Computed values

[PBEsol] BBi3In2 (Cm): density of states N(E) averaged over approximately E_F ± 0.2 eV = 0.468 states/eV per atom
[rSCAN] Sc2GaAl3 (R-3m): density of states N(E) averaged over approximately E_F ± 0.2 eV = 0.525 states/eV per atom
[r²SCAN+D3(BJ)-ATM] Mg2O3S3ScW (P1) (remark: doubtful: a missing or small moment may come from starting with too little spin, or none): density of states N(E) averaged over approximately E_F ± 0.2 eV = 0.318 states/eV per atom
[PBEsol] Cd3SnTe4 (R-3m), keeping the Pb3SnTe4 lattice: density of states N(E) averaged over approximately E_F ± 0.2 eV = 0.232 states/eV per atom
[HSE06] AgGaV2 (P4/mmm): density of states N(E) averaged over approximately E_F ± 0.2 eV = 0.685 states/eV per atom, ⟨v_F⟩ = 4.290 10⁵ m/s
[HSE06] FeLaNiSi2 (I-4m2): density of states N(E) averaged over approximately E_F ± 0.2 eV = 0.271 states/eV per atom, shear modulus (VRH average) = 95.85 GPa, Young's modulus E in the Hill approximation = 230.1 GPa, stiffness matrix element C11 = 271.8 GPa, stiffness matrix element C12 = 68.24 GPa, stiffness matrix element C13 = 87.73 GPa
[HISS] CuNbRuW (Pmm2): density of states N(E) averaged over approximately E_F ± 0.2 eV = 0.587 states/eV per atom, ⟨v_F⟩ = 4.331 10⁵ m/s
[r2SCAN] BaRh3Al2 (P6/mmm): density of states N(E) averaged over approximately E_F ± 0.2 eV = 0.360 states/eV per atom, direction-averaged ω_p = 5.214 eV, Drude ħω_p (ab-plane component) = 3.544 eV, free-carrier plasma energy in the c direction = 7.511 eV, product of resistivity and electron mean free path, averaged over directions = 13.67 10⁻¹⁶ Ω m², basal-plane ρλ = 24.29 10⁻¹⁶ Ω m²
[optB88-vdW] PPdSr (P63/mmc): density of states N(E) averaged over approximately E_F ± 0.2 eV = 0.641 states/eV per atom
[PBEsol] CuSiAsSe (R3m): density of states N(E) averaged over approximately E_F ± 0.2 eV = 0.117 states/eV per atom, shear modulus (VRH average) = 31.94 GPa, Young's modulus E in the Hill approximation = 84.41 GPa, stiffness matrix element C11 = 119.3 GPa, stiffness matrix element C12 = 65.42 GPa, stiffness matrix element C13 = 47.68 GPa
[HSE06] SrCuSi (P63/mmc): density of states N(E) averaged over approximately E_F ± 0.2 eV = 0.408 states/eV per atom
[PBEsol] B2CuMo2 (Immm): density of states N(E) averaged over approximately E_F ± 0.2 eV = 0.378 states/eV per atom, shear modulus (VRH average) = 169.5 GPa, Young's modulus E in the Hill approximation = 427.0 GPa, direction-averaged ω_p = 4.671 eV, product of resistivity and electron mean free path, averaged over directions = 11.07 10⁻¹⁶ Ω m², Voigt-Reuss-Hill Poisson ratio ν_VRH = 0.260
[PBEsol+SOC] SrPtZn (P63/mmc) (remark: doubtful): density of states N(E) averaged over approximately E_F ± 0.2 eV = 0.372 states/eV per atom
[r2SCAN] AsIn4N2Sb (Pmm2): density of states N(E) averaged over approximately E_F ± 0.2 eV = 0.146 states/eV per atom
[r2SCAN] TiW (Fd-3m), keeping the VW lattice: density of states N(E) averaged over approximately E_F ± 0.2 eV = 1.301 states/eV per atom, ⟨v_F⟩ = 4.658 10⁵ m/s
[MS2] rock-salt CdSe, (110) in-plane biaxial strain of +2.4%, no out-of-plane cell relaxation: density of states N(E) averaged over approximately E_F ± 0.2 eV = 0.217 states/eV per atom, ⟨v_F⟩ = 3.282 10⁵ m/s, total energy per atom referenced to zero strain = 11.93 meV per atom, direction-averaged in-plane stress σ_ip (positive for tension) = 3.394 GPa
[MGGAC] ordered In0.5Ga0.5P0.5Sb0.5 (P3m1), ε_biax = -3% in the (0001) plane: density of states N(E) averaged over approximately E_F ± 0.2 eV = 0.092 states/eV per atom
[vdW-DF-cx] PdSiV (P63mc), keeping the VCoSi lattice: density of states N(E) averaged over approximately E_F ± 0.2 eV = 1.044 states/eV per atom
[r²SCAN+SOC] Mo4Rh (R-3m): density of states N(E) averaged over approximately E_F ± 0.2 eV = 1.006 states/eV per atom
[PBEsol] Y3AsS2 (P-3m1), on the lattice of Sc3AsS2: density of states N(E) averaged over approximately E_F ± 0.2 eV = 0.309 states/eV per atom, direction-averaged ω_p = 5.548 eV, Drude ħω_p (ab-plane component) = 5.805 eV, free-carrier plasma energy in the c direction = 4.995 eV, product of resistivity and electron mean free path, averaged over directions = 13.77 10⁻¹⁶ Ω m², basal-plane ρλ = 12.45 10⁻¹⁶ Ω m²
[r2SCAN] Co2Ge2Zn (P-3m1): density of states N(E) averaged over approximately E_F ± 0.2 eV = 0.607 states/eV per atom
[PBEsol] MgPd2Pt (P4/mmm): density of states N(E) averaged over approximately E_F ± 0.2 eV = 0.959 states/eV per atom, ⟨v_F⟩ = 3.526 10⁵ m/s, shear modulus (VRH average) = 59.97 GPa, Young's modulus E in the Hill approximation = 161.1 GPa, stiffness matrix element C11 = 215.5 GPa, stiffness matrix element C12 = 139.8 GPa
[r2SCAN] MgPd3Ti2 (P4/mmm): density of states N(E) averaged over approximately E_F ± 0.2 eV = 1.004 states/eV per atom
[optB88-vdW] beta-AlNi, +2% axial strain along [110] at fixed cross-section: density of states N(E) averaged over approximately E_F ± 0.2 eV = 0.425 states/eV per atom, ⟨v_F⟩ = 6.974 10⁵ m/s, total energy per atom referenced to zero strain = 4.228 meV per atom, uniaxial tensile stress (negative in compression) = 5.282 GPa